Computed values

Crystal; Case; Theory; Remark; Result
CH2⁻ formation from C2H5 by gas-phase DEA with loss of neutral CH3; parent molecule: ethyl radical; B2GP-PLYP-D3(BJ)//ωB97X-D3(BJ); not checked against measurements; thermochemical threshold energy at 0 K 3.63 eV
P21/c monoclinic phase of Hf0.5Zr0.5O2 with Fe dopants at 6.25% of cation sites and charge-neutralizing O vacancies at 1.56% of sites; stress-free, one quasi-random Hf15Zr15Fe2O63 cell; r2SCAN+rVV10; -; "effective coordination number of Fe 5.4; mean bond length of Fe 2.037 Å; effective coordination number of Hf 6.7; mean bond length of Hf 2.125 Å; effective coordination number of Zr 6.6; mean bond length of Zr 2.133 Å"
nitrogen-on-oxygen substitutional defect in InGaZnO4 (amorphous, low density, 5.24 g/cm³); mean over 3 sites with 1 In + 1 Ga + 1 Zn around the replaced O; hybrid DFT (HSE06); "a learned potential made the glass; not checked against measurements, and a related check on crystals missed"; reaction energy of filling the O vacancy (negative if favourable) (from ½N2, charge 0 when empty and -1 when filled, Fermi level at the conduction band minimum) 0.21 eV
zincite (zinc(II) oxide); substitutional vanadium on the Zn site, charge +2, spin 1/2, about Cs symmetry, nucleus: O with 1 V at 1.81 Å and 3 Zn at 2.09 to 2.13 Å, 1.81 Å from the atom with the most spin, mean of 2 alike; hybrid DFT (HSE06); -; "isotropic ¹⁷O hyperfine coupling a 2.79 MHz; axial ¹⁷O hyperfine coupling b (A∥ = a + 2b) -6.13 MHz; quadrupole coupling eQVzz/h of ¹⁷O 1.30 MHz; field-gradient asymmetry η 0.24; net spin on the atom (in its Voronoi cell) 0.010 electrons; net p spin on the atom (in its PAW sphere) -0.003 electrons"
amorphous In2O3; "O atom (bonded to 3 In; to 4 In without the defect; 2.83 Å from the defect) at an O vacancy (charge +2; the missing O was bonded to 4 In; nearest metals In at 2.2 Å, In at 2.3 Å, In at 2.3 Å, In at 2.7 Å and In at 3.6 Å)"; LAK on r2SCAN geometries; "such values missed their lab check; a learned potential made the glass; includes a lasting rearrangement of the glass"; quadrupole coupling C_Q of ¹⁷O 5.13 MHz
Ni substituting for Al at the Σ3 (111)[1-10] symmetric tilt grain boundary in RuAl with the CsCl structure; one solute atom per 0.62 nm²; DFT (r2SCAN); not checked against measurements; segregation energy from a substitutional site in bulk RuAl (negative if bound) (most stable site) -0.32 eV
amorphous SiOₓ with x = 1.75 (modelled as Si40O70); reaction Si-Si + H2O → Si-OH + H-Si of one molecule with one Si-Si bond, at one 2.35 Å bond picked for a low product and as typical, with the attacked Si bonded to 3 O and 1 Si, and the leaving Si to 3 O and 1 Si at angles of 102°, 103° and 132° to the bond, with the molecule beside it, before it reacts; r2SCAN+rVV10; the glass is a bond-switching model; "Bader charge of the attacked Si 2.48 e; Bader charge of the leaving Si 2.43 e; Bader charge of the molecule's O -1.24 e; Bader charge of the transferred H 0.62 e"
aqueous complexation of the [Cu(H2O)4]⁺ cation by the C2H3O2⁻ anion to produce [Cu(C2H3O2)(H2O)] + 3 H2O; ligand, in any protonation state: acetate; ωB97M-V/SMD//B3LYP-D4 with 12 explicit outer waters plus a DLPNO-CCSD(T) correction found without them; "the same calculation in ωB97M-V/SMD missed its lab check; the method's mean absolute error on like measurements is 2.3 log units"; log10 of the binding constant at 25 °C 5.8